First-principles data

| Formula | Case | Functional | Shortest Cl-Co distance (adsorbate Cl, surface Co) [Å] |
|---|---|---|---|
| atomic Cl adsorbed on Co/Si-terminated CoSi(100) precovered with 6.8 CH3 per nm² | 1.17 nm² cell | rev-vdW-DF2 | 2.21 |